{"formula": "perovskite CaZrS3", "xc": "r²SCAN", "magnetic moment [μ_B/atom]": 0.00}
{"formula": "Co3Ga2Ge", "sg": "Cmmm", "xc": "r²SCAN", "magnetic moment [μ_B/atom]": 0.00}
{"formula": "NaLaNiRuO6", "sg": "No. 4", "xc": "r2SCAN+U", "magnetic moment [μ_B/atom]": 0.40}
{"formula": "Zn2Te3O8", "sg": "C2/c", "xc": "r²SCAN", "magnetic moment [μ_B/atom]": 0.00}